{"formula": "Fr2Mn3Cl8", "sg": "C2/m", "xc": "r2SCAN+U+rVV10", "mean Bader atomic volume of francium [Å^3]": 43.0, "mean Bader atomic volume of manganese [Å^3]": 11.5, "mean Bader atomic volume of chlorine [Å^3]": 31.7}
{"formula": "AmSe2Br2", "sg": "C2/m", "xc": "r2SCAN+rVV10", "magnetic moment on the americium atom [μ_B]": 6.18, "magnetic moment on the selenium atom [μ_B]": -0.05}
{"formula": "Sc6AtO12", "sg": "R-3", "xc": "r2SCAN meta-GGA", "electric field gradient Vzz at Sc [×10²¹ V/m²]": -4.00, "asymmetry parameter of the electric field gradient at Sc": 0.66, "unsigned quadrupole coupling constant (QCC) of Sc [MHz]": 21.3, "position of the highest-frequency peak in the scandium NQR spectrum [MHz]": 4.35, "electric field gradient Vzz at At [×10²¹ V/m²]": -3.92, "asymmetry parameter of the electric field gradient at At": 0.00}
{"formula": "CsPbHoCl6", "sg": "P312", "xc": "r2SCAN+rVV10", "formation energy per atom [eV atom⁻¹]": -2.2}
{"formula": "Rb2Zn3O4", "sg": "C2/c", "xc": "r2SCAN meta-GGA", "bulk modulus K [GPa]": 64}
{"formula": "LiAgCo2F8", "sg": "Cmmm", "xc": "r2SCAN+U", "formation energy per atom [eV atom⁻¹]": -2.2}
{"formula": "TlSnPS4", "sg": "Pna21", "xc": "r2SCAN+rVV10", "electric field gradient Vzz at Tl [×10²¹ V/m²]": 6.89, "asymmetry parameter of the electric field gradient at Tl": 0.69, "electric field gradient Vzz at Sn [×10²¹ V/m²]": -7.15, "asymmetry parameter of the electric field gradient at Sn": 0.30, "electric field gradient Vzz at P [×10²¹ V/m²]": 1.04, "asymmetry parameter of the electric field gradient at P": 0.78}
{"formula": "LaPd2Zn2", "sg": "I4/mmm", "xc": "r2SCAN meta-GGA", "ωp [eV]": 5.36, "Fermi velocity vF (rms) [×10⁵ m/s]": 6.91, "λ × ρ0 [×10⁻¹⁶ Ω m²]": 12.3, "lowest plasma frequency ωp [eV]": 4.49, "max. plasma freq. [eV]": 5.75, "resistivity × MFP along the best axis [×10⁻¹⁶ Ω m²]": 10.7}
{"formula": "La2Ir3AuSi4", "sg": "P-4m2", "xc": "r2SCAN meta-GGA", "bulk resistivity times mean free path along the axis where the product is largest [×10⁻¹⁶ Ω m²]": 59.2}
{"formula": "Sc3IrGa2", "sg": "P4/mmm", "xc": "r2SCAN meta-GGA", "dNN(Sc–Ir) [Å]": 2.80, "dNN(Sc–Ga) [Å]": 2.89}
{"formula": "Ta6Cu8Be15", "sg": "Fm-3m", "xc": "r2SCAN meta-GGA", "computed bandgap energy [eV]": 0.0}
{"formula": "CuPt3O8", "sg": "R-3m", "xc": "r2SCAN+U+rVV10", "largest sphere-integrated spin magnetisation [μ_B]": 0.86}
{"formula": "TbFe2Zn20", "sg": "Fd-3m", "xc": "r2SCAN meta-GGA", "mean Bader atomic volume of terbium [Å^3]": 16.8, "mean Bader atomic volume of iron [Å^3]": 12.5, "mean Bader atomic volume of zinc [Å^3]": 14.7}
{"formula": "Y3Pt2In3", "sg": "P-62m", "xc": "r2SCAN meta-GGA", "bulk modulus K [GPa]": 88}
{"formula": "SrPtSn4", "sg": "Cmcm", "xc": "r2SCAN meta-GGA", "CIELAB lightness L*": 84, "color coordinate a*": 2, "CIELAB b* (+ yellow, − blue)": 2, "CIELAB chroma C*": 3}
{"formula": "Sc2AuAl2", "sg": "P4/mbm", "xc": "r2SCAN meta-GGA", "electric field gradient Vzz at Sc [×10²¹ V/m²]": -3.12, "asymmetry parameter of the electric field gradient at Sc": 0.18, "unsigned quadrupole coupling constant (QCC) of Sc [MHz]": 16.6, "position of the highest-frequency peak in the scandium NQR spectrum [MHz]": 3.55, "electric field gradient Vzz at Al [×10²¹ V/m²]": -1.54, "asymmetry parameter of the electric field gradient at Al": 0.04}
{"formula": "GaZr6N4", "sg": "Cmcm", "xc": "r2SCAN meta-GGA", "number of 2p electrons per nitrogen atom in filled states": 4.1, "nitrogen 2p band centre (filled states only, Fermi level at zero) [eV]": -5.22}
{"formula": "Y5InAl4", "sg": "P4/mmm", "xc": "r2SCAN meta-GGA", "C11 [GPa]": 83.4, "C12 [GPa]": 53.4, "C13 [GPa]": 57.9, "C33 [GPa]": 77.5, "C44 [GPa]": 64.1, "C66 [GPa]": 65.5}
{"formula": "La3RhAu", "sg": "Cmcm", "xc": "r2SCAN meta-GGA", "electric field gradient Vzz at Rh [×10²¹ V/m²]": 1.90, "asymmetry parameter of the electric field gradient at Rh": 0.38}
{"formula": "ErFe4B", "sg": "P6/mmm", "xc": "r2SCAN meta-GGA", "absorption cross section per unit volume of a small sphere in water from 400 to 700 nm [μm²/μm³]": 15, "absorption cross section per unit volume of a small sphere in water from 700 to 1350 nm [μm²/μm³]": 4.4}
{"formula": "MgAuZn3", "sg": "P21/m", "xc": "r2SCAN meta-GGA", "absorption cross section per unit volume of a small sphere in water from 400 to 700 nm [μm²/μm³]": 11, "absorption cross section per unit volume of a small sphere in water from 700 to 1350 nm [μm²/μm³]": 2.5}
{"formula": "Na3Tl3NiBr8", "sg": "R-3m", "xc": "r2SCAN+U+rVV10", "number of 6s electrons per thallium atom in filled states": 1.9, "DOS-weighted average of E − E_VBM over occupied Tl 6s states [eV]": -3.73, "number of 6p electrons per thallium atom in filled states": 0.8, "number of 3d electrons per nickel atom in filled states": 8.3, "DOS-weighted average of E − E_VBM over occupied Ni 3d states [eV]": -3.92, "number of 4p electrons per bromine atom in filled states": 5.5}
{"formula": "La3BiAs", "sg": "Pnma", "xc": "r2SCAN+rVV10", "total ms (with SOC) [μB per formula unit]": 0.94}
{"formula": "Ba3Pt4Zn2In2", "sg": "P-3m1", "xc": "r2SCAN meta-GGA", "real part ε1 of the complex permittivity for 633 nm light": -4.7, "ε″(633 nm)": 18}